Calculated properties

Zn₂NaRb₃H₈ (space group P-3m1) by DFT-r2SCAN → per-atom electron population of the occupied Rb(4p) states 6.0, centre of gravity of the occupied Rb 4p states with respect to the top of the valence band -9.97 eV, per-atom electron population of the occupied Zn(3d) states 10, centre of gravity of the occupied Zn 3d states with respect to the top of the valence band -4.96 eV, per-atom electron population of the occupied H(1s) states 1.6, centre of gravity of the occupied H 1s states with respect to the top of the valence band -1.42 eV
RbPoS3 (space group P-1) by r²SCAN with spin–orbit coupling → valence-band spin splitting 0.00 meV, valence-band spin-splitting coefficient α 0.00 eV Å, conduction-band spin splitting Δc 0.00 meV, conduction-band spin-splitting constant α 0.00 eV Å
CuRh₃La₂ (space group R-3m) by DFT-r2SCAN → Re(ε) at 633 nm -3.0, imaginary relative permittivity (2nk) at 633 nm 27
RhAuZn4 (space group Immm) by DFT-r2SCAN → density of states at the Fermi level with spin-orbit coupling 0.24 per eV per atom